DFT results

HSE06 gives a H-on-O substitution in zircon-type ZrSiO₄ (1 in 24) a substitution energy of 6.6 eV.
AM05 gives AuCNS [C2/c] (remark: doubtful: it includes the strain energy of another functional's geometry) a formation energy of 0.4 eV/atom.
r2SCAN predicts that a H-on-O substitution in β-plumbic oxide (1 in 16) has a lattice constant a of 4.986 Å, a lattice constant c of 3.473 Å, a mean distance from the doped site to its 3 nearest neighbours of 2.327 Å and a change in volume per atom of 1.468 %.
r2SCAN predicts that indium monobismuthide [P6₃mc] has a lattice constant a of 4.767 Å and a lattice constant c of 7.844 Å.
BEEF-vdW gives HfFeIr2Co2Ga2 [P-4m2] a magnetic moment of 0.5 μB/atom.
PBEsol predicts that a S-on-O substitution (5-fold site) in Ba₄Ta₂O₉ [P6₃/m] (1 in 18) has a calculated widest gap near the Fermi level of 3.079 eV and a calculated gap between filled and empty levels of 3.079 eV.
HSE06 gives the (010) surface plane of KTlCu₂Cl₄ [I222] (11.0 Å film) a calculated smallest direct gap of 4.185 eV.
r2SCAN gives a neutral Si vacancy in Y3CoAl3Si2 [P31m] (27-atom cell) a density of states within about 0.4 eV of the Fermi level of 0.398 states/eV per atom.
r2SCAN gives Hf2Ni2GaBi [I-42d] a hole mass (harmonic mean over directions) of 0.492 m_e.
r2SCAN predicts that the (0001) surface of Mg3Bi2 [R-3c] (17.2 Å film) has an ionization potential of 5.3 eV.
r2SCAN predicts that Mg substituting for Ta in Ta2VO6 [P42/mnm] (1 in 8) (remark: not the ground state) has a lattice constant a of 4.707 Å, a lattice constant c of 9.158 Å, a mean distance from the doped site to its 6 nearest neighbours of 2.086 Å and a change in volume per atom of -2.195 %.
PBEsol gives Pd substituting for In (site 2 of 2) in Ti2In5 [P4/mbm] (1 in 20) a lattice constant a of 9.899 Å, a lattice constant c of 2.948 Å, a mean distance from the doped site to its 10 nearest neighbours of 2.940 Å and a change in volume per atom of -1.325 %.
vdW-DF-cx predicts that HfCoSi₃ [Cmmm] (remark: doubtful: it includes the strain energy of another functional's geometry) has a formation energy of -0.6 eV/atom.
HSEsol gives VS [P-6m2] a density of states within about 0.4 eV of the Fermi level of 0.548 states/eV per atom.
r2SCAN predicts that a neutral In-on-P antisite (site 4 of 4) in In₆NP₄As [P3m1] (36-atom cell) has a calculated gap between filled and empty levels of 0.000 eV.
HSE06 gives SrSi7P10 [P1] a calculated widest gap near the Fermi level of 1.329 eV and a calculated gap between filled and empty levels of 1.329 eV.
PBEsol predicts that a neutral vacancy on the O sublattice (next to 2 Cu and 4 Mg) in Mg₅CuNi₂O₈ [P4/mmm] (32-atom cell) has a density of states within about 0.4 eV of the Fermi level of 0.218 states/eV per atom, a spin polarisation near the Fermi level of -17.39 %, a net spin moment of the cell of 3.829 μB and a largest spin moment on one atom of 1.316 μB.
SG4 gives Rh₃Cu₄ [I4/mmm] a density of states within about 0.4 eV of the Fermi level of 1.011 states/eV per atom.
PBEsol gives Ba₂Hf₂ZrO₈ [C2/m] a bulk modulus of 112 GPa.
PBEsol gives Zn substituting for Pt in RuRh2Pt [I4/mmm] (12.5% Zn) a density of states within about 0.4 eV of the Fermi level of 1.114 states/eV per atom.
PBEsol gives a Ga-on-As substitution in Y₄SbAsSe₂ [P2/m] (1 in 4) (remark: doubtful) a substitution energy of 2.0 eV.
PBEsol gives ordered Ba₀.₅Sr₀.₅In₂O₄ [Pm] an onset of strong absorption (10 per μm) of 3.362 eV, a reflectance at 589 nm of 14.20 %, a refractive index at 589 nm of 2.210, an extinction coefficient at 589 nm of 0.000, a refractive index at 193 nm of 2.288 and an extinction coefficient at 193 nm of 0.823.
PBEsol gives the (001) surface of Ti5Co6Ni [Immm] (11.8 Å film) a calculated band gap of 0.0 eV.
PET-OMat-S+D3(BJ) (machine-learned potential) predicts that Cl substituting for S in AgCuHgSiS4 [I-4] (1 in 16) has a substitution energy of 0.2 eV.
PET-MAD-S 1.6 (machine-learned potential) predicts that Pd₅Sn [R32] has a volume of 16 Å³/atom.
PET-OMAD-S (machine-learned potential) gives LiAgScAlSe₄ [I-4] a formation energy of -1.0 eV/atom.
r2SCAN predicts that the (101) surface plane of La₃V₂N₆ [I4/mmm] (3.8 Å film) has a density of states within about 0.2 eV of the Fermi level of 0.537 states/eV per atom.
r2SCAN predicts that the (110) surface plane of Fe₅PtPd₃Ni [P4mm] (3.7 Å film) has a mean distance to the nearest neighbour of 2.520 Å, a distance between the film's outermost nuclei of 1.912 Å and a shortest distance between two atoms of 2.351 Å.
r2SCAN gives a (100) film of YbAu2Si2 (about 11 Å thick) a work function of 4.5 eV.
r2SCAN+SOC gives the (11-20) surface plane of ScAgGe [P-6m2] (4.3 Å film) (remark: doubtful: it includes the strain energy of another functional's geometry) a surface energy of 1.2 J/m2.
r2SCAN predicts that ordered In₀.₈Al₀.₂P₀.₆Sb₀.₄ [Imm2] has a calculated band gap of 0.4 eV.
LDA predicts that ordered TiMo₄Ge₁.₅Si₁.₅ [P1] has a density of states within about 0.4 eV of the Fermi level of 0.587 states/eV per atom.